Simulation summary

| Crystal | Symmetry | Method | Remark | Energy relative to the composition-weighted average of HfS₂Cl₂ and HfTe₂Cl₂ in their C2/m forms [meV/atom] |
|---|---|---|---|---|
| HfTeSCl₂ | No. 8 | MACE-MPA-0 (machine-learned potential) | doubtful: it includes the strain energy of another functional's geometry | 35.64 |